Calculated properties

| formula | space group | system | method | remark | formation enthalpy [eV] |
|---|---|---|---|---|---|
| RuCo3Ge3Si | R3, rhombohedral | v(Ge)^×, 32-atom cell, from the pure elements | GGA-PBEsol | - | 2.07 |
| NbMo5 | C2/m, monoclinic | Mo(Nb)^×, 36-atom cell, Nb-rich | r²SCAN | doubtful | 0.30 |
| Ba2SrPbSe4 | P2/m, monoclinic | Sr(Ba)^× (site 1 of 2), 32-atom cell, from the pure elements | PET-OMat-S (machine-learned potential) | - | 0.00 |
| Hf2V3Fe | R-3m, rhombohedral | Va(Hf)^×, 24-atom cell, from the pure elements | LDA | doubtful: it includes the strain energy of another functional's geometry | 5.23 |